Calculated properties

NiAs-type chromium(II) telluride [P6$_3$/mmc], biaxially strained by -3% in the (0001) plane by r²SCAN => calculated band gap 0.0 eV; vs experiment: unstrained CrTe (B8_1 (NiAs type), P63/mmc): band gap = 0 eV (metallic, no gap)
Pt1 Ti1 [R$\bar{3}$m] by PET-OMAD-S (machine-learned potential) => formation energy -0.6 eV per atom
dirhodium trioxide [R$\bar{3}$c], (0001) in-plane biaxial strain of +3%, no out-of-plane cell relaxation by PET-OMat-S (machine-learned potential) => lowest optical phonon at the zone centre (negative if imaginary) 170.6 cm⁻¹
Ca1 Cd1 F1 P1 [P4/nmm] by GGA-PBE => calculated smallest direct gap 1.141 eV